DFT results

## PtSr2 (space group #225)
DFT-r2SCAN results
real part of the dielectric function at 633 nm: -11
imaginary part of the relative permittivity at 633 nm: 14

## CuPt3La2Ge4 (space group #115)
DFT-r2SCAN results
real part of the dielectric function at 633 nm: -1.3
imaginary part of the relative permittivity at 633 nm: 11

## Zn2Rh4VHf (space group #123)
DFT-r2SCAN results
real part of the dielectric function at 633 nm: 7.2
imaginary part of the relative permittivity at 633 nm: 20

## LaAu2Zn6 (space group P4/mmm)
DFT-r2SCAN results
real part of the dielectric function at 633 nm: -5.0
imaginary part of the relative permittivity at 633 nm: 33